1. Ga2NiMg6 in P-62m: LDA (remark: doubtful: it includes the strain energy of another functional's geometry) formation energy -0.15 eV/atom
2. Sc4PTeSeS in P2/m: PBEsol volume 19.7 Å³/atom